{"compound": "BiLiBr4", "system": "ultrathin sheet, biaxial in-plane strain ε = +0.5%", "method": "DFT (LDA)", "ionization potential [eV]": 7.43}
{"compound": "CrBr3", "system": "ultrathin sheet", "method": "RPBE", "ionization potential [eV]": 6.21}
{"compound": "Mo2SSe3", "system": "ultrathin sheet", "method": "DFT-r2SCAN", "remark": "doubtful", "ionization potential [eV]": 5.85}
{"compound": "MoS2", "system": "ultrathin sheet, same cell size and shape as TaS2", "method": "DFT-r2SCAN", "ionization potential [eV]": 5.83}
{"compound": "BiSbTe3", "system": "ultrathin sheet", "method": "HSE06@PBE", "ionization potential [eV]": 5.16}
{"compound": "Hf3SeS5", "system": "ultrathin sheet", "method": "HSE06@PBE", "ionization potential [eV]": 6.64}
{"compound": "HfPt3Se8", "system": "sheet, +1.6% biaxial strain in its plane", "method": "optB86b-vdW", "ionization potential [eV]": 5.53}
{"compound": "GaBiSe2Te", "system": "ultrathin sheet", "method": "HSE06@PBE", "remark": "doubtful", "ionization potential [eV]": 5.87}
{"compound": "Ga4Te2SeS", "system": "sheet", "method": "DFT-PBEsol", "remark": "doubtful", "ionization potential [eV]": 5.55}
{"compound": "InSbSeTe2", "system": "ultrathin sheet", "method": "PBE+D3(BJ)", "remark": "doubtful", "ionization potential [eV]": 4.86}
{"compound": "GaTlSSe", "system": "ultrathin sheet", "method": "DFT-r2SCAN", "remark": "doubtful", "ionization potential [eV]": 5.24}
{"compound": "MoWO6", "system": "ultrathin sheet, uniaxial strain of -2% in the sheet plane, transverse to the shortest primitive vector", "method": "HSE06@PBE", "remark": "doubtful", "ionization potential [eV]": 9.77}
{"compound": "GeBiSbTe4", "system": "ultrathin sheet, biaxial in-plane strain ε = +2%", "method": "WC", "remark": "doubtful", "ionization potential [eV]": 4.80}
{"compound": "MoWSe3Te", "system": "ultrathin sheet, uniaxial Δa/a_0 = +1.5% at fixed transverse dimensions, with a the shortest lattice vector", "method": "DFT-PBEsol", "remark": "doubtful", "ionization potential [eV]": 5.35}
{"compound": "InSe", "system": "ultrathin sheet, uniaxial strain of -1.2% in the sheet plane, transverse to the shortest primitive vector", "method": "DFT-PBE", "ionization potential [eV]": 5.97}
{"compound": "WSSe", "system": "ultrathin sheet", "method": "DFT-HSE06", "remark": "doubtful", "ionization potential [eV]": 6.17}
{"compound": "Bi2Te3", "system": "ultrathin sheet", "method": "PBEsol+D3", "ionization potential [eV]": 5.38}
{"compound": "InCl", "system": "sheet", "method": "DFT-r2SCAN", "ionization potential [eV]": 5.61}
{"compound": "Ge2CO2", "system": "sheet, -3% biaxial strain in its plane", "method": "PBE+D3", "ionization potential [eV]": 7.87}
{"compound": "LuCl3", "system": "sheet", "method": "revPBE", "ionization potential [eV]": 8.23}
{"compound": "PbO", "system": "ultrathin sheet", "method": "DFT-PBE", "ionization potential [eV]": 4.51}
{"compound": "InBiSnSe4", "system": "ultrathin sheet", "method": "HSE03", "remark": "doubtful", "ionization potential [eV]": 5.97}
{"compound": "SnSiS2Se2", "system": "ultrathin sheet, biaxial in-plane strain ε = +3%", "method": "HSE06@PBE", "remark": "doubtful", "ionization potential [eV]": 6.84}
{"compound": "SnTe", "system": "ultrathin sheet, uniaxial strain of +0.75% in the sheet plane, transverse to the shortest primitive vector", "method": "RPBE", "remark": "doubtful: the k-points may have missed a band edge, or a crossing of bands", "ionization potential [eV]": 3.80}